Computed values

r2SCAN+rVV10 run on single Fe atom on S-deficient freestanding monolayer 1T-SnS2, with a closest pair of S atoms removed from the top and bottom surfaces (remark: this method missed its lab check; a lower state that displaces an atom of the sheet isn't counted) finished: binding energy (at its deepest site, against the free atom, positive if bound) = 4.23 eV, energy relative to bulk Fe (at its deepest site) = 0.66 eV, energy relative to an adatom on the pristine sheet (at its deepest site) = -0.57 eV
RPBE on r2SCAN+rVV10 geometries run on Ga/1H-MoSe2 free-standing monolayer with a four-Se vacancy cluster made of two adjacent empty columns (one Ga atom) (remark: the same calculation in r2SCAN+rVV10 missed its lab check) finished: binding energy (at its deepest site, against the free atom, positive if bound) = 2.24 eV, energy relative to the free atom (at the transition state for passing through) = -2.04 eV, energy relative to an adatom on the pristine sheet (at its deepest site) = -1.66 eV, energy relative to an adatom on the pristine sheet (at the transition state for passing through) = -1.46 eV
HSE06+rVV10 on r2SCAN+rVV10 geometries run on single Pd atom on S-deficient freestanding monolayer 1T-HfS2, with a closest pair of S atoms removed from the top and bottom surfaces (remark: the same calculation in r2SCAN+rVV10 missed its lab check) finished: binding energy (at its deepest site, against the free atom, positive if bound) = 4.84 eV, energy relative to the free atom (at the transition state for passing through) = -3.44 eV, energy relative to an adatom on the pristine sheet (at its deepest site) = -1.58 eV, energy relative to an adatom on the pristine sheet (at the transition state for passing through) = -0.18 eV
RPBE on rev-vdW-DF2 geometries run on W adatom on free-standing O-doped 1H-TaS2 monolayer (one upper-face S replaced by O) (remark: the same calculation in r2SCAN+rVV10 missed its lab check) finished: binding energy (at its deepest site, against the free atom, positive if bound) = 6.27 eV, energy relative to the free atom (at the transition state for passing through) = -3.28 eV, energy relative to an adatom on the pristine sheet (at its deepest site) = -1.23 eV, energy relative to an adatom on the pristine sheet (at the transition state for passing through) = 1.77 eV
rev-vdW-DF2 run on Mo single atom on defective free-standing 1H-TaS2 monolayer with one missing Ta atom (remark: the same calculation in r2SCAN+rVV10 missed its lab check) finished: binding energy (at its deepest site, against the free atom, positive if bound) = 11.71 eV, energy relative to bulk Mo (at its deepest site) = -4.95 eV, energy relative to an adatom on the pristine sheet (at its deepest site) = -6.70 eV
rev-vdW-DF2 on r2SCAN+rVV10 geometries run on one Al atom on free-standing monolayer 1H-WSe2 with a vacancy of one W and three of its Se neighbours (cut from the upper face) (remark: the same calculation in r2SCAN+rVV10 missed its lab check) finished: binding energy (at its deepest site, against the free atom, positive if bound) = 3.98 eV, energy relative to the free atom (at the transition state for passing through) = -2.48 eV, energy relative to an adatom on the pristine sheet (at its deepest site) = -3.09 eV, energy relative to an adatom on the pristine sheet (at the transition state for passing through) = -1.59 eV
rev-vdW-DF2 on r2SCAN+rVV10 geometries run on one Ag atom on free-standing pristine monolayer h-BN, at 4% biaxial tension (remark: the same calculation in r2SCAN+rVV10 missed its lab check) finished: binding energy (at its deepest site, against the free atom, positive if bound) = 0.20 eV, energy relative to the free atom (at the transition state for passing through) = 7.49 eV
RPBE on r2SCAN+rVV10 geometries run on one titanium atom on a suspended hexagonal BN single layer containing a double vacancy (remark: the same calculation in r2SCAN+rVV10 missed its lab check) finished: binding energy (at its deepest site, against the free atom, positive if bound) = 8.05 eV, energy relative to the free atom (at the transition state for passing through) = -7.37 eV, energy relative to an adatom on the pristine sheet (at its deepest site) = -7.68 eV, energy relative to an adatom on the pristine sheet (at the transition state for passing through) = -7.00 eV
RPBE on rescaled r2SCAN geometries run on Cu (Fm-3m, No. 225), interstitial O paired with Mg substituting for Cu, 108-site supercell, pair separation 1.90 Å, 4 common host neighbors, O coordinated by 5 Cu (remark: not checked against measurements) finished: binding energy (positive if they attract) = 0.731 eV
HSE06+rVV10 on r2SCAN+rVV10 geometries run on one Mg atom on free-standing pristine monolayer 1T-HfSe2 (remark: the same calculation in r2SCAN+rVV10 missed its lab check; may not be converged) finished: binding energy (at its deepest site, against the free atom, positive if bound) = 1.08 eV, energy relative to the free atom (at the transition state for passing through) = 2.05 eV
HSE06+rVV10 on r2SCAN+rVV10 geometries run on one Pt atom on free-standing monolayer 1H-MoS2 with one S vacancy in the upper face, at 6% biaxial tension (remark: the same calculation in r2SCAN+rVV10 missed its lab check) finished: binding energy (at its deepest site, against the free atom, positive if bound) = 5.64 eV, energy relative to the free atom (at the transition state for passing through) = -4.60 eV
RPBE-D3(0) on r2SCAN+rVV10 geometries run on one N atom on free-standing graphene with a six-atom hole (one ring) whose 6 rim atoms are replaced by N (remark: barely checked against measurements) finished: binding energy (at its deepest site, against the free atom, positive if bound) = 2.08 eV, energy relative to ½ N2 (at its deepest site) = 2.95 eV, energy relative to an adatom on the pristine sheet (at its deepest site) = -1.43 eV
r2SCAN+rVV10 run on one Li atom on free-standing pristine monolayer 1T-TiS2 (remark: this method missed its lab check) finished: binding energy (at its deepest site, against the free atom, positive if bound) = 3.50 eV, energy relative to the free atom (at the transition state for passing through) = -0.22 eV, energy relative to bulk Li (at its deepest site) = -1.88 eV, energy relative to bulk Li (at the transition state for passing through) = 1.40 eV
RPBE on r2SCAN+rVV10 geometries run on one hafnium atom on an unsupported 1T-phase PtSe2 monolayer with one selenium vacancy on the upper side (remark: the same calculation in r2SCAN+rVV10 missed its lab check; a lower state that displaces an atom of the sheet isn't counted) finished: binding energy (at its deepest site, against the free atom, positive if bound) = 6.44 eV
rev-vdW-DF2 on r2SCAN+rVV10 geometries run on isolated Ca adatom on free-standing graphene containing a Stone-Wales defect (remark: the same calculation in r2SCAN+rVV10 missed its lab check) finished: binding energy (at its deepest site, against the free atom, positive if bound) = 2.00 eV, energy relative to the free atom (at the transition state for passing through) = 5.75 eV, energy relative to an adatom on the pristine sheet (at its deepest site) = -1.09 eV, energy relative to an adatom on the pristine sheet (at the transition state for passing through) = 6.67 eV
PBEsol on rescaled r2SCAN geometries run on Al (Fm-3m, No. 225), pair of hydrogen and nitrogen interstitials, pair at 2.30 Å in a cell of 108 lattice sites, bridged by 2 host atoms, 4 Al in the first shell of H, 4 in that of N (remark: not checked against measurements; takes r2SCAN's k-mesh correction, which is too large for this functional) finished: binding energy (positive if they attract) = 0.115 eV
HSE06+rVV10 on r2SCAN+rVV10 geometries run on single Au adatom on a free-standing pristine 1T-TiS2 monolayer (remark: the same calculation in r2SCAN+rVV10 missed its lab check) finished: binding energy (at its deepest site, against the free atom, positive if bound) = 1.49 eV, energy relative to the free atom (at the transition state for passing through) = 0.29 eV
r2SCAN+rVV10 run on Y/1H-MoS2 free-standing monolayer with a four-S vacancy cluster made of two adjacent empty columns (one Y atom) (remark: this method missed its lab check; a lower state that displaces an atom of the sheet isn't counted) finished: binding energy (at its deepest site, against the free atom, positive if bound) = 6.25 eV, energy relative to bulk Y (at its deepest site) = -1.92 eV, energy relative to an adatom on the pristine sheet (at its deepest site) = -3.61 eV
rev-vdW-DF2 on r2SCAN+rVV10 geometries run on lone tungsten atom on a free-standing one-layer 1H-WSe2 membrane with a top-side Se vacancy dimer (remark: the same calculation in r2SCAN+rVV10 missed its lab check) finished: binding energy (at its deepest site, against the free atom, positive if bound) = 6.21 eV, energy relative to the free atom (at the transition state for passing through) = -4.47 eV, energy relative to an adatom on the pristine sheet (at its deepest site) = -4.89 eV, energy relative to an adatom on the pristine sheet (at the transition state for passing through) = -3.15 eV
HSE06+rVV10 on r2SCAN+rVV10 geometries run on one rhenium atom on a suspended hexagonal BN single layer containing a double vacancy (remark: the same calculation in r2SCAN+rVV10 missed its lab check; a second code binds it more weakly) finished: binding energy (at its deepest site, against the free atom, positive if bound) = 8.63 eV, energy relative to the free atom (at the transition state for passing through) = -7.88 eV
rev-vdW-DF2 on r2SCAN+rVV10 geometries run on one gallium atom on an unsupported GaS monolayer with one sulfur vacancy on the upper side (remark: the same calculation in r2SCAN+rVV10 missed its lab check; may not be converged) finished: binding energy (at its deepest site, against the free atom, positive if bound) = 1.45 eV, energy relative to the free atom (at the transition state for passing through) = 0.64 eV, energy relative to an adatom on the pristine sheet (at its deepest site) = -0.52 eV, energy relative to an adatom on the pristine sheet (at the transition state for passing through) = 1.57 eV
r2SCAN+rVV10 on rev-vdW-DF2 geometries run on lone chromium atom on a free-standing one-layer 1H-NbS2 membrane with one missing S atom in the top face (remark: this method missed its lab check; noisy, as this method makes the sheet falsely magnetic) finished: binding energy (at its deepest site, against the free atom, positive if bound) = 3.35 eV, energy relative to the free atom (at the transition state for passing through) = -0.63 eV, energy relative to an adatom on the pristine sheet (at its deepest site) = 0.06 eV, energy relative to an adatom on the pristine sheet (at the transition state for passing through) = 2.78 eV
r2SCAN+rVV10 run on one Au atom on free-standing monolayer 1H-MoS2 with one S vacancy in the upper face, at 6% biaxial tension (remark: this method missed its lab check) finished: binding energy (at its deepest site, against the free atom, positive if bound) = 3.92 eV, energy relative to bulk Au (at its deepest site) = -0.10 eV, energy relative to an adatom on the pristine sheet (at its deepest site) = -2.81 eV
r2SCAN+rVV10 run on one Pt atom on free-standing monolayer h-BN with a single N vacancy (remark: this method missed its lab check) finished: binding energy (at its deepest site, against the free atom, positive if bound) = 7.44 eV, energy relative to the free atom (at the transition state for passing through) = -3.41 eV, energy relative to bulk Pt (at its deepest site) = -1.33 eV, energy relative to bulk Pt (at the transition state for passing through) = 2.70 eV, energy relative to an adatom on the pristine sheet (at its deepest site) = -5.74 eV, energy relative to an adatom on the pristine sheet (at the transition state for passing through) = -1.70 eV